First-principles data

formula; space group; system; measured; method; remark; result
Al1 As1 B1 N1; P-6m2; at 0.5 GPa; -; r2SCAN+D4; -; mean atomic volume 16.9 Å³ per atom
Zr3Si3N8; Pm; on the lattice of Ge3Si3N8; -; HSEsol; -; calculated minimum vertical band gap 3.083 eV
Al1 As1 Ga1 Sb1; P3m1; +1.6% uniaxial strain along [0001]; -; PBE+D3(BJ); -; lowest optical phonon frequency at Γ (imaginary shown as negative) 50.38 cm^-1
rock-salt VC; Fm-3m; at 12 GPa; -; PBEsol; without LO-TO splitting; highest Γ-point phonon frequency 606 cm^-1
V2AlC MAX phase; -; -; -; r2SCAN; -; mean atomic volume 11.8 Å³ per atom
O6 Sr2 Ti1 Zr1; I4/m; -; -; PBE; -; calculated bandgap 2.64 eV
Al1 In1 Sb2; Pmn21; -; -; PBEsol; -; mean atomic volume 31.6 Å³ per atom
Al4 Cu1 Ru1; Cmmm; -0.5% biaxial strain in the (100) plane; -; LAK; -; calculated bandgap 0.00 eV
KCuInS3; Imm2; -; -; revPBE+D3(BJ); -; density of states N(E) averaged over approximately E_F ± 0.2 eV 0.374 states/eV per atom
tausonite (SrTiO3); -; -0.5% biaxial strain in the (001) plane; unstrained SrTiO3 (cubic perovskite, Pm-3m): smallest direct gap 3.75 eV; WC; -; calculated minimum vertical band gap 2.146 eV
O4 Pb1 Si1; C2221; -; -; HSE06@PBE; -; calculated minimum vertical band gap 2.951 eV
Fe2 Mn1 Si1; R-3m; -3% biaxial strain in the (11-20) plane, other dimensions held; -; CHGNet 0.3.0 (machine-learned potential); -; "total energy per atom referenced to zero strain 28.34 meV per atom; mean biaxial stress (tension positive) -14.54 GPa"
Mo2 S3 Se1; -; free-standing 2D crystal, -1.5% uniaxial strain along a shortest lattice vector; -; HSE06@PBE; -; calculated minimum vertical band gap 2.212 eV
HfSn3Se8; Pm-3m; -; -; r2SCAN; -; calculated bandgap 0.00 eV
MgCuSn; F-43m; -; -; PBE+D3(BJ); -; "second-order elastic constant C44 46.85 GPa; ν (Hill average) 0.238; speed of sound (longitudinal, polycrystalline) 4.656 km/s; shear sound speed (polycrystalline) 2.728 km/s; θ_D^el 332.3 K"
S3 Se1 Zr2; P3m1; -; -; PBE+D3(BJ); doubtful; mean high-frequency relative permittivity 11.63